Simulation summary

According to PBEsol, the neutral H vacancy (VH) in HLiPd (space group P4/mmm, #123) (calculated in a cell of 48 atoms) has a density of states within about 0.4 eV of the Fermi energy of 0.146 states/eV per atom.
According to r²SCAN+SOC, an As-on-Ge substitution (AsGe) in GeRh$_2$SiSr (space group I4mm, #107) (1-in-5 replacement) has a density of states within about 0.4 eV of the Fermi energy of 0.340 states/eV per atom.
At the LDA level, the neutral Ga vacancy (VGa) in GaNScY$_2$ (space group P4/mmm, #123) (calculated in a cell of 30 atoms) shows a density of states within about 0.4 eV of the Fermi energy of 0.702 states/eV per atom.
According to PBEsol, Au$_3$Ca$_2$SnZn$_4$ (space group C222, #21) has a density of states within about 0.4 eV of the Fermi energy of 0.407 states/eV per atom.
At the r²SCAN+D3(BJ) level, NbTe$_2$ (space group P6$_3$/mmc, #194) shows a density of states within about 0.4 eV of the Fermi energy of 0.637 states/eV per atom.
According to rev-vdW-DF2, MoNb$_2$Se$_8$W (space group P$\bar{6}$m2, #187) has a density of states within about 0.4 eV of the Fermi energy of 0.418 states/eV per atom.
According to r²SCAN+rVV10, BaSi2 (space group P6/mmm) has a density of states within about 0.4 eV of the Fermi energy of 0.517 states/eV per atom.
According to vdW-DF2, a Pb-on-In substitution (PbIn) in L12 InPt$_3$ (space group Pm$\bar{3}$m, #221) (doped with 25% lead) has a density of states within about 0.4 eV of the Fermi energy of 0.751 states/eV per atom.
At the PBEsol level, the neutral Ni vacancy (VNi) (site 3 of 3) in CoNi$_2$Pt$_3$ (space group C2/m, #12) (calculated in a cell of 36 atoms) shows a density of states within about 0.4 eV of the Fermi energy of 1.323 states/eV per atom, a spin polarisation of the electronic states near the Fermi level of -34.76 % and a max. atomic spin moment m$_s$ of 1.997 μ_B.
According to r²SCAN-L, GeLaPRu$_2$ (space group I4mm, #107) has a density of states within about 0.4 eV of the Fermi energy of 0.418 states/eV per atom.
According to MS0, a Pt-on-Sn substitution (PtSn) in D019 SnTi$_3$ (doped with 5.56% platinum) (remark: doubtful: the average over energy may be far from the value at the Fermi level itself, and can even change the other way) has a density of states within about 0.4 eV of the Fermi energy of 1.085 states/eV per atom.
According to HISS, a neutral Sc vacancy (8-fold site) in Sc4NiCu3 (space group P4/mmm) (32-atom cell) has a density of states within about 0.4 eV of the Fermi energy of 0.550 states/eV per atom.